r²SCAN run on Bi3InO6 [R-3] finished: ΔEf = -1.37 eV atom⁻¹
r2SCAN+U run on MoP2O7 [C2], neutral Mo vacancy finished: change in total cell magnetization due to one vacancy = 2 μB
r²SCAN run on PtAsS [Pca2_1] finished: net magnetic moment μ = 0.00 μ_B/atom
r²SCAN run on Hf2Co2Ga [Immm] finished: crystallographic density Dx = 11.63 g/cm³, energy above the convex hull of competing phases = 78 meV per atom, cohesive energy = 5.40 eV atom⁻¹, DOS(EF) = 0.57 per eV per atom
r2SCAN+rVV10 run on Ag2CdSiS4 [I-42m] finished: ΔEf = -0.55 eV atom⁻¹
r²SCAN run on Zr2Ti3Si4 [P2_1/c] finished: elastic shear modulus = 109 GPa, modulus of elasticity = 263 GPa
r²SCAN run on HoScRh8B8 [P-4m2], (0 0 1) face finished: Ead (intact CH4, r2SCAN) = -0.37 eV
r²SCAN run on MnNi4Al3 [R-3m] finished: elastic shear modulus = 61 GPa, modulus of elasticity = 163 GPa
r2SCAN+rVV10 run on Ba8AuSb5 [I-4] finished: elastic shear modulus = 17 GPa, modulus of elasticity = 43 GPa
r²SCAN run on Sc4TiN5 [I4/mmm] finished: elastic shear modulus = 177 GPa, modulus of elasticity = 422 GPa
G0W0@r2SCAN run on GeSe2 (germanium diselenide) [Fdd2] finished: calculated Eg (G0W0) = 2.92 eV [expt.: GeSe2 (amorphous): optical gap 2.25 eV]
r²SCAN run on SrMgO2 [Pnma] finished: ΔEf = -2.89 eV atom⁻¹
r²SCAN run on ZnBeS2 [I-42d] finished: volume = 16.8 Å³ per atom
r²SCAN run on Ba11Sr4AgO16 [I4/mmm], (301) surface (remark: may be polar) finished: γ_surf = 0.52 J/m2
r²SCAN run on Mg2Rh4GaGe [P4/mmm] finished: calculated energy gap = 0.00 eV
revTPSS run on TaN [P-62m] finished: net magnetic moment μ = 0.00 μ_B/atom
r2SCAN+rVV10 run on RhGa15Ge4Sb8Te4 [Cm], (0 0 1) face finished: γ_surf = 0.69 J/m2
r²SCAN run on UPd5Al2 [I4/mmm] finished: volume = 16.1 Å³ per atom
r²SCAN run on Ce2O2Te (cerium oxytelluride) [I4/mmm] finished: crystallographic density Dx = 6.77 g/cm³, energy above the convex hull of competing phases = -124 meV per atom, cohesive energy = 6.39 eV atom⁻¹
HSE run on Ba2Ag2Te3 [R-3m] finished: calculated energy gap = 2.07 eV
r²SCAN run on Fe2Co5Si [Pbam], (0 4 1) face finished: γ_surf = 2.29 J/m2
r2SCAN+rVV10 run on Ag2ZnGeSeS3 [Cm] finished: elastic shear modulus = 19 GPa, modulus of elasticity = 51 GPa
the study of doping limits (r2SCAN+rVV10, against HSE06's band edges) run on In3AsSe3 [Cm] finished: n-type doping limit below the conduction band minimum = -0.27 eV
r2SCAN+rVV10 run on Sr2Mg2Bi3 [C2/m] finished: elastic shear modulus = 23 GPa, modulus of elasticity = 56 GPa